First-principles data

α-cristobalite SiO2(101) with 4.9 single silanols per nm², band of the antisymmetric Hf-O stretch of O bonded to two Hf (mixed with the motion of the slab's own bonds; one mode per cell) at the reacting site after the step Hf-O-H* + HfCl4 → Hf-O-HfCl3* + HCl (earlier: HfCl4 binds at O-H and loses Cl as HCl, then H2O replaces the grafted group's Cl with OH, releasing HCl (three times)), 1.6 nm² cell | r²SCAN+rVV10 (remark: the product may have lower forms; less sure, as it couples to atoms that were held) | share of the named motion in the band: 29 %